Computed values

## Al1 Co2 Sb1 Ta2 (I-42d), (110) surface plane, 6.1 Å slab
r²SCAN results
mean distance to the nearest neighbour: 2.431 Å
distance between the film's outermost nuclei: 4.592 Å
shortest distance between two atoms: 2.384 Å

## Ge1 Ti2 (P-62m), (10-10) surface plane, 17.9 Å slab
r²SCAN results
mean distance to the nearest neighbour: 2.603 Å
distance between the film's outermost nuclei: 16.34 Å
shortest distance between two atoms: 2.512 Å